## ScPb₂NbO₆ (Pmm2), +0.5% uniaxial strain along [010]
PBEsol results
ΔE vs. the undeformed cell: 0.167 meV per atom
σ (uniaxial, tension positive): 0.872 GPa

## ordered Sn₀.₁₂₅Ge₀.₁₂₅Si₀.₇₅ (R3m), +3.6% biaxial strain in the (0001) plane
PBEsol results
ΔE vs. the undeformed cell: 30.57 meV per atom
mean in-plane stress σ∥ (positive = tensile): 5.872 GPa

## MgHfSi₂O₇ (C2), +3% uniaxial strain along [010]
MACE-MPA-0 (machine-learned potential) results
ΔE vs. the undeformed cell: 5.262 meV per atom
σ (uniaxial, tension positive): 4.777 GPa

## BaCrSb2 (I4/mmm), -0.75% uniaxial strain along [001]
SevenNet-0 (machine-learned potential) results
ΔE vs. the undeformed cell: 0.171 meV per atom
σ (uniaxial, tension positive): -0.243 GPa

## berthierite (FeSb2S4) (Pnma), -1.6% uniaxial strain along [100]
PET-OMat-S (machine-learned potential) results
ΔE vs. the undeformed cell: 0.830 meV per atom
σ (uniaxial, tension positive): -0.809 GPa

## ordered TiSi₀.₅Ge₀.₅ (Pmmm), +1.12% shear strain between [001] and [010]
PET-OMat-S (machine-learned potential) results
ΔE vs. the undeformed cell: 0.032 meV per atom
τ_shear: -0.013 GPa

## rock salt LiCl (Fm3̄m), +1% biaxial strain in the (001) plane
PBE+D4 results
ΔE vs. the undeformed cell: 0.671 meV per atom
mean in-plane stress σ∥ (positive = tensile): 0.634 GPa

## ordered Hf₀.₅Zr₀.₅SiO₄ (I4̄m2), -2.4% uniaxial strain along [100], other dimensions held
PET-OMat-S (machine-learned potential) results
ΔE vs. the undeformed cell: 8.272 meV per atom
σ (uniaxial, tension positive): -10.38 GPa

## Ti₂Mo₂CN (I4̄m2), +1.2% biaxial strain in the (100) plane
PET-OMAD-S (machine-learned potential) results
ΔE vs. the undeformed cell: 3.697 meV per atom
mean in-plane stress σ∥ (positive = tensile): 4.057 GPa

## 4H-Ge, -3% biaxial strain in the (10-10) plane
PBEsol results
ΔE vs. the undeformed cell: 19.88 meV per atom
mean in-plane stress σ∥ (positive = tensile): -4.926 GPa

## ordered SrHf₀.₅Ti₀.₅O₃ (I4/m), +3.6% biaxial strain in the (001) plane
PET-OMat-S (machine-learned potential) results
ΔE vs. the undeformed cell: 28.75 meV per atom
mean in-plane stress σ∥ (positive = tensile): 9.323 GPa

## ordered MoS₁.₅Se₀.₅, two-dimensional structure, -1.2% biaxial strain in its plane
Stillinger-Weber (force field) results
ΔE vs. the undeformed cell: 3.505 meV per atom
mean in-plane 2D stress (positive = tensile): -1.665 N/m